DFT results

crystal  space group  functional  refractive index at 589 nm (across c)  refractive index at 589 nm (along c)
CoFe3Sb2(PO4)6  R3  r²SCAN+U shifted to the HSE06 gap  1.90  1.91